compound, space group, case, theory, remark, result
BaUTe4, C2/m, "(100) surface, 6.1 Å film", DFT (r2SCAN), doubtful, work function 4.29 eV
foordite (tin niobate), -, "(001)-oriented surface, 8.3-Å-thick slab", hybrid DFT (HSE06), -, electron affinity 3.93 eV
RaAs2O6, P-31m, -, DFT (r2SCAN), -, volume 14.1 Å³/atom
CaHfV2O8(100), I-4m2, 7.0-Å-thick slab, DFT (r2SCAN), -, ionization energy 7.81 eV